Simulation summary

Cu₂InGaS₄ [I4̄, No. 82]; r2SCAN shifted to the HSE06 gap; calculated onset above band gap 0.05 eV; onset of direct absorption at 10 per μm 2.88 eV; direct absorption at 589 nm 4.9 per μm; efficiency of an ideal solar cell 0.5 μm thick by direct absorption 27.6 %
HgBeTe2 [I-42d]; r2SCAN+rVV10 shifted to the HSE06 gap; calculated onset above band gap 0.08 eV; onset of direct absorption at 10 per μm 2.68 eV; direct absorption at 589 nm 2.3 per μm; efficiency of an ideal solar cell 0.5 μm thick by direct absorption 21.9 %
AcCuPuO₆ [C2, No. 5]; r2SCAN shifted to the HSE06 gap; calculated onset above band gap 0.00 eV; onset of direct absorption at 10 per μm 2.95 eV; direct absorption at 589 nm 0.00 per μm; efficiency of an ideal solar cell 0.5 μm thick by direct absorption 11.5 %
NiIBr [P63mc]; r2SCAN+U+rVV10 shifted to the HSE06 gap; calculated onset above band gap 0.60 eV; onset of direct absorption at 10 per μm 3.22 eV; direct absorption at 589 nm 0.00 per μm; efficiency of an ideal solar cell 0.5 μm thick by direct absorption 5.3 %
Cm₄O₃Br₄ [Pmm2, No. 25]; r2SCAN+rVV10 shifted to the HSE06 gap; calculated onset above band gap 0.57 eV; onset of direct absorption at 10 per μm 2.13 eV; direct absorption at 589 nm 8.3 per μm; efficiency of an ideal solar cell 0.5 μm thick by direct absorption 16.7 %
Sr₄AsPCl₂ [P2/m, No. 10]; r2SCAN+rVV10 shifted to the HSE06 gap; calculated onset above band gap 0.20 eV; onset of direct absorption at 10 per μm 2.55 eV; direct absorption at 589 nm 0.32 per μm; efficiency of an ideal solar cell 0.5 μm thick by direct absorption 17.7 %
MnGeO₄ [Cmmm, No. 65]; r2SCAN+U shifted to the HSE06 gap; calculated onset above band gap 0.96 eV; onset of direct absorption at 10 per μm 3.52 eV; direct absorption at 589 nm 0.00 per μm; efficiency of an ideal solar cell 0.5 μm thick by direct absorption 3.1 %
CaMg₂TcN₄ [Pmn2₁, No. 31]; r2SCAN shifted to the HSE06 gap; calculated onset above band gap 0.01 eV; onset of direct absorption at 10 per μm 1.43 eV; direct absorption at 589 nm 2.8 per μm; efficiency of an ideal solar cell 0.5 μm thick by direct absorption 30.5 %
Cs₂TaSeBr₅ [I4mm, No. 107]; r2SCAN+rVV10 shifted to the HSE06 gap; calculated onset above band gap 0.58 eV; onset of direct absorption at 10 per μm 3.38 eV; direct absorption at 589 nm 0.00 per μm; efficiency of an ideal solar cell 0.5 μm thick by direct absorption 3.4 %
MgMn4Si8O22 [P1]; r2SCAN+U shifted to the HSE06 gap; calculated onset above band gap 0.00 eV; onset of direct absorption at 10 per μm 2.22 eV; direct absorption at 589 nm 0.00 per μm; efficiency of an ideal solar cell 0.5 μm thick by direct absorption 12.4 %
CeGdCu₂O₂Te₂ [P4mm, No. 99]; r2SCAN shifted to the HSE06 gap; calculated onset above band gap 0.43 eV; onset of direct absorption at 10 per μm 3.48 eV; direct absorption at 589 nm 0.00 per μm; efficiency of an ideal solar cell 0.5 μm thick by direct absorption 9.7 %
Pb4PoS3 [Amm2]; r2SCAN+rVV10 shifted to the HSE06 gap; calculated onset above band gap 0.37 eV; onset of direct absorption at 10 per μm 1.77 eV; direct absorption at 589 nm 26 per μm; efficiency of an ideal solar cell 0.5 μm thick by direct absorption 18.1 %
La₂MnAlS₆ [P2₁/c, No. 14]; r2SCAN shifted to the HSE06 gap; calculated onset above band gap 0.23 eV; onset of direct absorption at 10 per μm 1.68 eV; direct absorption at 589 nm 13 per μm; efficiency of an ideal solar cell 0.5 μm thick by direct absorption 26.5 %
PtS [P42/m]; r2SCAN shifted to the HSE06 gap; calculated onset above band gap 0.36 eV; onset of direct absorption at 10 per μm 2.25 eV; direct absorption at 589 nm 9.1 per μm; efficiency of an ideal solar cell 0.5 μm thick by direct absorption 23.3 %
K₃CdPu₂O₉ [P3̄m1, No. 164]; r2SCAN shifted to the HSE06 gap; calculated onset above band gap 0.26 eV; onset of direct absorption at 10 per μm 3.01 eV; direct absorption at 589 nm 0.00 per μm; efficiency of an ideal solar cell 0.5 μm thick by direct absorption 11.3 %
Ca₅P₃H [P6₃/mcm, No. 193]; r2SCAN shifted to the HSE06 gap; calculated onset above band gap 0.38 eV; onset of direct absorption at 10 per μm 2.72 eV; direct absorption at 589 nm 2.9 per μm; efficiency of an ideal solar cell 0.5 μm thick by direct absorption 22.7 %
SrZrSe₃ [Pnma, No. 62]; r2SCAN+rVV10 shifted to the HSE06 gap; calculated onset above band gap 0.79 eV; onset of direct absorption at 10 per μm 2.33 eV; direct absorption at 589 nm 6.8 per μm; efficiency of an ideal solar cell 0.5 μm thick by direct absorption 14.2 %
KCrSeS [R3m]; r2SCAN shifted to the HSE06 gap; calculated onset above band gap 0.53 eV; onset of direct absorption at 10 per μm 2.68 eV; direct absorption at 589 nm 0.00 per μm; efficiency of an ideal solar cell 0.5 μm thick by direct absorption 9.3 %
TiGeSe₆ [C2/m, No. 12]; r2SCAN+rVV10 shifted to the HSE06 gap; calculated onset above band gap 0.11 eV; onset of direct absorption at 10 per μm 1.51 eV; direct absorption at 589 nm 41 per μm; efficiency of an ideal solar cell 0.5 μm thick by direct absorption 27.1 %
Ag₈Se₂S [Cm, No. 8]; r2SCAN shifted to the HSE06 gap; calculated onset above band gap 0.19 eV; onset of direct absorption at 10 per μm 0.86 eV; direct absorption at 589 nm 52 per μm; efficiency of an ideal solar cell 0.5 μm thick by direct absorption 12.6 %
CaLaMnMoO6 [Pc]; r2SCAN+U shifted to the HSE06 gap; calculated onset above band gap 0.02 eV; onset of direct absorption at 10 per μm 2.37 eV; direct absorption at 589 nm 6.2 per μm; efficiency of an ideal solar cell 0.5 μm thick by direct absorption 24.5 %
V₃O₅F [Pmn2₁, No. 31]; r2SCAN+U shifted to the HSE06 gap; calculated onset above band gap 0.14 eV; onset of direct absorption at 10 per μm 1.64 eV; direct absorption at 589 nm 30 per μm; efficiency of an ideal solar cell 0.5 μm thick by direct absorption 27.9 %
SrY₂Te₄ [Pnma, No. 62]; r2SCAN+rVV10 shifted to the HSE06 gap; calculated onset above band gap 0.69 eV; onset of direct absorption at 10 per μm 2.66 eV; direct absorption at 589 nm 0.89 per μm; efficiency of an ideal solar cell 0.5 μm thick by direct absorption 15.0 %
Tl₃La₂USe₆ [C2/m, No. 12]; r2SCAN+rVV10 shifted to the HSE06 gap; calculated onset above band gap 0.01 eV; onset of direct absorption at 10 per μm 1.71 eV; direct absorption at 589 nm 10 per μm; efficiency of an ideal solar cell 0.5 μm thick by direct absorption 29.5 %